Calculated properties

RbSrCoH<sub>6</sub> (F-43m, #216)
functional: r2SCAN
heat of formation: -0.42 eV per atom

IrNb<sub>3</sub>S<sub>8</sub> (C2/c, #15)
functional: r2SCAN+rVV10
elastic modulus c<sub>46</sub>: 5.4 GPa

CaNiSb<sub>2</sub> (P4/nmm, #129)
functional: r2SCAN
density: 6.07 g/cc

Ba<sub>2</sub>MgRhO<sub>6</sub> (Fm-3m, #225)
functional: r2SCAN
heat of formation: -2.19 eV per atom

Ca<sub>2</sub>PbO<sub>4</sub> (Pbam, #55)
functional: r2SCAN
electron effective mass m*: 0.41 m₀

BaSn<sub>2</sub>O<sub>3</sub> (Cmcm, #63)
functional: r2SCAN
O 2p PDOS per atom integrated over occupied states: 5.1
oxygen 2p band centre (filled states only, valence band top at zero): -3.43 eV

Th5Pb4 (P63/mcm)
functional: r2SCAN
⟨q<sub>Bader</sub>⟩(Th): 1.14 e
⟨q<sub>Bader</sub>⟩(Pb): -1.42 e

Gd<sub>5</sub>C<sub>6</sub>Cl<sub>3</sub> (C2/m, #12)
functional: r2SCAN
Gd 5d PDOS per atom integrated over occupied states: 1.8
DOS-weighted average of E − E<sub>F</sub> over occupied Gd 5d states: -3.93 eV
Gd 4f PDOS per atom integrated over occupied states: 7.1
DOS-weighted average of E − E<sub>F</sub> over occupied Gd 4f states: -5.42 eV
C 2p PDOS per atom integrated over occupied states: 3.1
Cl 3p PDOS per atom integrated over occupied states: 5.4